Computed values

ScCo2In in P4/mmm; r2SCAN; a-axis lattice constant: 4.246 angstrom; cell parameter along the c axis: 3.239 angstrom
HfTa3C2 in P-3m1, trigonal, Nb substituting for Hf, substituted fraction x = 1/6; r2SCAN+SOC; DOS within ~0.4 eV of EF: 0.435 states/eV per atom
ordered Hf0.5Ti0.5VSe4, freestanding sheet; HSE06; DOS within ~0.4 eV of EF: 0.211 states/eV per atom; spin polarization near the Fermi level: 51.07 %; maximum spin magnetic moment on a single atom: 1.557 μB
Cs2Ba3Cu2Sb2S10 in P-1, triclinic, Sn substituting for Sb, substituted fraction x = 1/4; r2SCAN+D3(BJ)-ATM; net spin magnetization integrated over the cell: 1 μB; maximum spin magnetic moment on a single atom: 0.147 μB